Computed values

| crystal | space group | theory | formation energy [eV/atom] |
|---|---|---|---|
| Au₃Ag₂K | P6/mmm, no. 191 | r2SCAN | -0.19 |